Computed values

Al3BC3 (R-3m), disordered solid solution; r2SCAN meta-GGA (remark: The cell didn't keep the structure that is given, since its atoms lie 0.30 Å (rms) from their sites, so its values are those of a distorted form); alloy formation energy relative to the end members: 81.4 meV/atom; enthalpic interaction parameter: 0.759 eV per shared site; crystallographic density D_x: 2.92 g/cc; relative volume of mixing ΔV_mix/V_Vegard: 3.9 %
Gd2TiO5 (Pnma), (001) surface, ending in O over Gd, from the bulk band edges; r2SCAN meta-GGA; CBM depth below vacuum: 2.09 eV
Al2Ge2O7 (C2/c), Ge antisite on the Al site; r²SCAN with HSE06 band edges; N_unpaired (q = +1): 0.00; N_unpaired (q = 0): 1; N_unpaired (q = -1): 0.00
Ca3NbN3 (Cmcm), neutral N vacancy, site 8g at 0.2 0.62 0.25, N-rich; r2SCAN meta-GGA; formation energy: 3.91 eV
Mn2SCl2 (P-3m1); r²SCAN+rVV10; E_exf: 14.5 meV Å⁻²; energy cost per atom of exfoliating a layer: 34 meV/atom; ionisation energy of the monolayer: 6.61 eV; monolayer electron affinity χ: 4.14 eV
CaIn5O8 (F-43m), (110) slab, outermost layer half a plane of O, subsurface half a plane of In, half a plane of O and CaIn3O4; r2SCAN meta-GGA; direction-averaged surface stress (tensile positive): 1.1 N/m
BiSbTe3 (P2/m); r²SCAN+rVV10; energy above the convex hull: 0.0 meV/atom; cohesion energy: 2.77 eV atom⁻¹; crystallographic density D_x: 6.97 g/cc; ΔH_f (incl. SOC): -0.157 eV atom⁻¹
ZnGeAsP (I2_12_12_1), (011) slab, outermost layer half a plane of Zn, subsurface As and, on the other side, outermost layer half a plane of Zn, subsurface P; r2SCAN meta-GGA; mean specific surface energy: 0.97 J m-2; half the trace of the mean surface stress tensor (tensile positive): 0.7 N/m
MgO, As_i diffusion, rock-salt, triply positive; r2SCAN meta-GGA (remark: this method missed its lab check); 3D migration barrier: 1.90 eV
InGaZnO4 (P2/m), vacancy of O next to interstitial H, an ordered alloy; HSE06 hybrid DFT (remark: shallow levels aren't counted); lowest stable net charge: 1 e
BaMgAsF (P4/nmm), substitutional Nd on the Ba site; r²SCAN with HSE06 band edges (remark: further charges may be stable; 4f levels left out); donor level (+1/0) above E_v: 1.96 eV; donor level (+1/0) below E_c: 0.24 eV
P2Te2O9 (Cc), interstitial O; r²SCAN with HSE06 band edges; N_unpaired (q = +1): 1; N_unpaired (q = 0): 0.00; N_unpaired (q = -2): 0.00
ordered Mg0.2Cd0.8S (R3m), (01-120) slab, outermost layer MgCd4S5, subsurface MgCd4S5, from the bulk band edges; HSE06 hybrid DFT; CBM depth below vacuum: 4.20 eV
Nb2O3 (C2/c), (100) slab, outermost layer O, subsurface Nb; r2SCAN meta-GGA; surface relaxation Δz of the outer O atoms (relative to the slab center, outward positive): -0.02 Å
Ca3Cu2Zn2As4 (P-3m1), (01-13) slab, outermost layer Zn, subsurface As; r2SCAN meta-GGA; energy of the lowest unoccupied surface state below the CBM: 0.18 eV; direction-averaged surface stress (tensile positive): 0.2 N/m
FeWN2 (P63/mmc), (0001) surface, ending in half a plane of Fe over N; r2SCAN meta-GGA; surface relaxation Δz of the outer Fe atoms (relative to the slab center, outward positive): -0.25 Å
Mg3Si6P8 (P4_332), substitutional S on the P site, site 24e at 0.11 0.14 0.38; r²SCAN with HSE06 band edges; ZPL for capture of a valence-band hole (initial charge state -1): 1.79 eV; reorganisation energy λ for hole capture by a centre of charge -1: 0.66 eV; average phonon energy for hole capture in charge state -1: 26 meV; lower bound on the Huang–Rhys factor S for hole capture in charge state -1: 25.7; classical barrier ΔE_b for non-radiative hole capture in the -1 charge state: 0.48 eV; emission peak energy for radiative hole capture in charge state -1: 1.13 eV
Zr2Pt2GaBi (I-42d), self-trapped electron; r2SCAN meta-GGA (remark: no self-trapped carrier was found); self-trapping energy: 0.00 eV
MnP-type IrSi (Pnma), (100) slab, outermost layer half a plane of Ir, subsurface Si; r2SCAN meta-GGA; surface relaxation Δz of the outer Ir atoms (relative to the slab center, outward positive): -0.15 Å
h-BN (P6_3/mmc), N antisite on the B site; HSE06 hybrid DFT (remark: the host may rearrange around N_B(-1)); acceptor level (0/-1) above E_v: 5.22 eV; acceptor level (0/-1) below E_c: 0.33 eV
Cu2ZnSnS4 (I-42m), Ni on Sn's site, in the growth that favours it most; r²SCAN with HSE06 band edges; energy of formation for net charge -1 with the electron chemical potential at the VBM: 1.68 eV; energy of formation for net charge -2 with the electron chemical potential at the VBM: 2.97 eV
K2Na(CO3)(HCO3)·2H2O (Pnma), (010) slab, outermost layer K, subsurface O, from the bulk band edges; r²SCAN+rVV10; CBM depth below vacuum: -0.08 eV
ZnTe (F-43m), N_i diffusion, zinc-blende, singly negative; r2SCAN meta-GGA (remark: The final single points moved r2SCAN's barrier by +0.13 eV, so it depends on the k-points, or on which electronic state a run finds); 3D migration barrier: 0.80 eV
Suzuki-type Na6CdCl8, interstitial Cl, in the growth that favours it most; r²SCAN with HSE06 band edges; midgap formation energy: 2.21 eV
Mo3RhB3 (Cmcm), neutral B vacancy, site 8f at 0 0.41 0.61, B-rich; r2SCAN meta-GGA; formation energy: 1.49 eV
orthopyroxene MgGeO3, interstitial O; r²SCAN with HSE06 band edges; donor level (+1/0) above E_v: 1.16 eV; donor level (+1/0) below E_c: 3.84 eV; acceptor level (0/-1) above E_v: 2.50 eV; acceptor level (0/-1) below E_c: 2.49 eV; double acceptor level (-1/-2) above E_v: 3.10 eV; double acceptor level (-1/-2) below E_c: 1.90 eV
Ag2HgGeTeS3 (Cm), (110) surface, ending in half a plane of Hg over Te and, on the other side, ending in half a plane of Hg over S; r²SCAN+rVV10; mean specific surface energy: 0.41 J m-2; half the trace of the mean surface stress tensor (tensile positive): 0.2 N/m
YGe2 (Cmmm), (110) slab, outermost layer Ge, subsurface Ge and Ge; r2SCAN meta-GGA; mean specific surface energy: 1.06 J m-2; half the trace of the mean surface stress tensor (tensile positive): 0.8 N/m
Sc2Rh4InAl (P4/mmm), (101) surface, ending in half a plane of Sc over Rh; r2SCAN meta-GGA; surface relaxation Δz of the outer Sc atoms (relative to the slab center, outward positive): -0.21 Å
(Cu0.95P0.05)2O (Pn-3m), disordered solid solution; r2SCAN meta-GGA (remark: The cell didn't keep the structure that is given, since its atoms moved up to 1.1 Å from their sites, so its values are those of a distorted form); alloy formation energy relative to the end members: -1.0 meV/atom; enthalpic interaction parameter: -0.032 eV per shared site; crystallographic density D_x: 6.04 g/cc; relative volume of mixing ΔV_mix/V_Vegard: 0.1 %
BiCrO4F (C2/m), (110) slab, outermost layer F, subsurface O, from the bulk band edges; HSE06 hybrid DFT; CBM depth below vacuum: 5.39 eV
BaZnF4 (Cmc2_1), substitutional Li on the Zn site; r²SCAN with HSE06 band edges (remark: further charges may be stable); acceptor level (0/-1) above E_v: 1.84 eV; acceptor level (0/-1) below E_c: 5.29 eV